{"compound": "TaWSe2S2", "system": "sheet", "method": "r2SCAN", "electronic DOS in a window of about ±0.2 eV centered on the Fermi energy [states/eV per atom]": 0.407}
{"compound": "cadmium mercury selenide Cd₃HgSe₄", "space_group": "P4̄3m, No. 215", "method": "HSE06@PBE", "theoretical smallest direct gap [eV]": 0.970}